Zn2NaKF6 (No. 225), +3% strain along [001], no Poisson relaxation by PBE → E(ε) − E(0) 3.489 meV per atom, uniaxial tensile stress (negative in compression) 3.153 GPa
CaPb3I8, sheet by PBE+D3(BJ) → ionization potential (IP) 6.5 eV
Zn5Se4Te (No. 119) by Stillinger-Weber (force field) → cell volume per atom 24 A^3/atom
Cd2SSe (Cm) by PET-OMAD-S (machine-learned potential) → total energy with respect to the Cm configuration with 44% unlike-atom pairs 1.481 meV per atom